Br3In6N [Fm-3m]
functional: PET-OMat-S (machine-learned potential)
lowest ω_opt(Γ) (< 0 if imaginary): -234.6 cm-1

HfNbCr2Al2C2 [P3m1]
functional: SevenNet-l3i5 (machine-learned potential)
incompressibility: 167 GPa

Hg6S3SeTe2 [P31m]
functional: PET-OMAD-S (machine-learned potential)
Hill shear modulus: 12.27 GPa
VRH Young's modulus: 33.95 GPa
C11: 65.21 GPa
C12: 41.32 GPa
C13: 35.25 GPa
C33: 81.08 GPa

Cd5Zn2SSe6 [R3m]
functional: MACE-MPA-0 (machine-learned potential)
ΔE_f: -0.64 eV per atom

RuIrO4 [P-421m], -3% biaxial strain in the (110) plane
functional: DFT (r2SCAN)
strain along the (110) plane normal: 1.661 %

KAlF4 (potassium aluminum tetrafluoride) [I-4m2]
functional: DFT (LDA)
reciprocal of the direction-averaged inverse hole effective mass: 3.151 m_0
Hill shear modulus: 18.25 GPa
VRH Young's modulus: 46.91 GPa
C11: 72.20 GPa
C12: 20.39 GPa

In2SeS [P-6m2], -1% biaxial strain in the (0001) plane
functional: vdW-DF-C09
electron band mass: 0.10 m_0

Co4SiGe3 [R3], +2% biaxial strain in the (0001) plane
functional: DFT (PBE)
strain energy: 9.585 meV per atom
avg. in-plane stress (+ = tension): 6.023 GPa

Ge2Hf3 [P4/mbm], [110] axis strained uniaxially by +3.6%
functional: DFT (r2SCAN)
unit cell dimension a: 7.219 Å
lattice parameter c: 3.656 Å
volumetric mass density: 11.88 g/cm³
⟨d_NN⟩: 2.726 Å
shortest Hf–neighbor distance in the first coordination shell: 2.711 Å
d_max from Hf to its first coordination shell: 2.864 Å
measured: unstrained Ge2Hf3 (U3Si2 type, P4/mbm): a = 7.06, c = 3.72 Å

AlAs3In2 [I-4m2]
functional: HSE06@PBE
calculated lowest direct bandgap: 0.935 eV

BaI2O2Zr [P4mm]
functional: SevenNet-0+D3(BJ) (machine-learned potential)
incompressibility: 35 GPa

Cd2BeS3 [P3m1]
functional: DFT (PBEsol)
calculated band-gap energy: 1.50 eV

ZrWC2 [P-6m2]
functional: DFT (r2SCAN)
N(E) within ~0.2 eV of E_F: 0.577 states/eV per atom
average Fermi velocity: 3.064 10⁵ m/s
Hill shear modulus: 130.9 GPa
VRH Young's modulus: 339.0 GPa
C11: 487.0 GPa
C12: 160.1 GPa

Na2Nb3S6Te [P-62m]
functional: PET-OMAD-S (machine-learned potential)
ΔE_f: -1.17 eV per atom

TlNiSb2 [P-4m2], on the lattice of TlAlSb2
functional: revPBE
N(E) within ~0.2 eV of E_F: 0.488 states/eV per atom
average Fermi velocity: 4.156 10⁵ m/s

cubic perovskite barium titanium oxide, biaxially strained by -2.4% in the (001) plane, cell otherwise fixed
functional: DFT (PBEsol)
electron band mass: 0.55 m_0
measured: unstrained BaTiO3 (P4mm): electron mass = 6.5 m_e

N3Nb2Ta [C2/m], under an applied pressure of 2.5 GPa
functional: DFT (PBE)
mean atomic volume: 10.7 Å^3/atom

Ge2SeTe [Pmc21], [100] axis strained uniaxially by -1.2%
functional: rev-vdW-DF2
uniaxial stress σ (positive in tension): -0.514 GPa

HfN3NbZr [P-3m1]
functional: PET-OMat-S (machine-learned potential)
incompressibility: 257 GPa

GaGeSbSe5Sn [P3m1]
functional: rVV10
mean atomic volume: 25.7 Å^3/atom

WC-type molybdenum monophosphide
functional: DFT (PBEsol)
N(E) within ~0.2 eV of E_F: 0.388 states/eV per atom
average Fermi velocity: 6.245 10⁵ m/s

Fe6CoPt [P4/mmm]
functional: PET-OMat-S (machine-learned potential)
ΔE_f: -0.06 eV per atom

SSe4Te3Zn8 [P3m1]
functional: DFT (LDA)
remark: doubtful: it includes the strain energy of another functional's geometry
ΔE_f: -0.41 eV per atom

KLiNb2O6 [R3m]
functional: DFT (PBEsol)
remark: doubtful
reciprocal of the direction-averaged inverse hole effective mass: 2.069 m_0